r2SCAN predicts that cubic KPt<sub>2</sub> in Fd-3m has a density of 12.26 g/cm³, an energy above competing phases of 46 meV/atom, a cohesive energy of 4.35 eV/atom and a states at Fermi level of 0.36 per eV per atom.